{"compound": "Al substituting for Sc at the Σ5 (310)[001] symmetric tilt grain boundary in L12 Al3Sc", "system": "substituting for Sc 1.9 Å from the boundary plane, one antisite atom per 1.06 nm²", "method": "DFT-r2SCAN", "remark": "not checked against measurements", "bulk-to-segregation-site energy difference for the solute, substitutional in bulk Al3Sc as reference (negative = exothermic segregation) [eV]": -0.62}